* VS2H (R3m): HSE12 lowest photon energy hν with α ≥ 10 μm⁻¹ 3.016 eV, power reflection coefficient at 589 nm 33.78 %, 589 nm refractive index 3.775, optical extinction coefficient at a wavelength of 589 nm 0.000, 193 nm refractive index 2.053, optical extinction coefficient at a wavelength of 193 nm 2.345
* Rb2Mo3As3 (P-6m2), neutral Mo vacancy (site 2 of 2), 32-atom cell: r2SCAN DOS within ~0.4 eV of EF 0.430 states/eV per atom
* (100)-oriented GaAl2N3 surface (C2/m), 18.5 Å thick layer: HSE06 specific surface energy 1.22 J/m²
* (001)-oriented Al2VO5 surface (Cmcm), 9.6 Å thick layer: r2SCAN+D3(BJ)-ATM IP 5.70 eV
* (100)-oriented Sn2Te5 surface (C2/m), 17.5 Å thick layer: LDA (remark: doubtful: it includes the strain energy of another functional's geometry) specific surface energy 0.19 J/m²
* Ti4NiC2 (Cmcm), Al dopant on a Ni site (Al(Ni)), 1 in every 6 substituted: r2SCAN+rVV10 DOS within ~0.4 eV of EF 0.554 states/eV per atom
* kesterite-type Cu2ZnSnS4, Se dopant on a Zn site (Se(Zn)), 1 in every 4 substituted: PBEsol calculated HOMO-LUMO energy gap ΔEHL 0.107 eV
* CaMn2Bi2 (P21/m): LDA (remark: not the ground state) net spin moment 1.41 Bohr magnetons per atom
* Mg3BN3 (P4/mmm), neutral B vacancy (V(B)), supercell of 56 atoms: r2SCAN+rVV10 net spin magnetization integrated over the cell 3 μB, max. atomic spin moment ms 0.415 μB
* (010)-oriented GaAl2As2Sb surface (Imm2), 12.4 Å thick layer: r2SCAN IP 4.93 eV
* TiRhPdCu (Pmmm), neutral Pd antisite on the Ti site (Pd(Ti)), 32-site supercell, all Δμ = 0 relative to the elemental phases: PET-MAD-S 1.6 (machine-learned potential) defect formation energy 1.78 eV
* Ru2Co3Ni5Ag6 (P1): r2SCAN DOS within ~0.4 eV of EF 0.854 states/eV per atom, spin polarization ratio near the Fermi energy -58.17 %, max. atomic spin moment ms 2.078 μB
* ZrNb2MoS8 (Pmm2): r2SCAN+D3(BJ) calculated electronic band gap 0.00 eV
* TaMo5Mn2Ru4 (I4mm): HSE06 (remark: doubtful: it includes the strain energy of another functional's geometry) heat of formation 0.38 eV/atom
* Ca2Zn2P3 (P-1), As dopant on a P site (As(P)) (next to 3 Ca and 4 Zn), 1 in every 12 substituted: CAM-B3LYP calculated largest eigenvalue gap in the neighborhood of the Fermi level 4.158 eV, calculated HOMO-LUMO energy gap ΔEHL 4.158 eV
* (100)-oriented MoCo3 surface (Pmmn), 4.0 Å thick layer: r2SCAN (remark: doubtful) net spin moment 0.79 Bohr magnetons per atom
* Cd3Zn4S4Se3 (R3m), neutral O interstitial (O(i)), 42-site supercell, all Δμ = 0 relative to the elemental phases: MACE-MPA-0 (machine-learned potential) defect formation energy 0.01 eV
* SrHgPb (P63mc): HSE06 (remark: doubtful) DOS within ~0.2 eV of EF 0.174 states/eV per atom
* Ca3TeO6 (P21/c), P substituting for O (site 2 of 3), 1 in 24: HSE06 ΔE_sub 6.63 eV
* PdNi2 (Immm), (100) surface, 3.9 Å film: MEAM (force field) specific surface energy 1.76 J/m²
* Ca2SnS4 (Ama2), neutral Sn vacancy (V(Sn)), supercell of 28 atoms: HSE06 mean outward displacement of first-shell atoms from the defect site -0.544 angstrom, maximum atomic displacement in the host lattice 2.706 angstrom
* Sc2Pt5Zn (Pbam), (100) surface, 8.3 Å film: HSE06 work function φ 3.96 eV
* CaPt2AlGe (P4/nmm), neutral Ge-on-Al antisite, 30-atom cell, from the pure elements: r2SCAN+SOC (remark: doubtful: it includes the strain energy of another functional's geometry) defect formation energy 0.70 eV
* Ta2NbVO10 (Amm2), neutral vanadium interstitial, supercell of 28 atoms: r2SCAN net spin magnetization integrated over the cell 5 μB, max. atomic spin moment ms 1.589 μB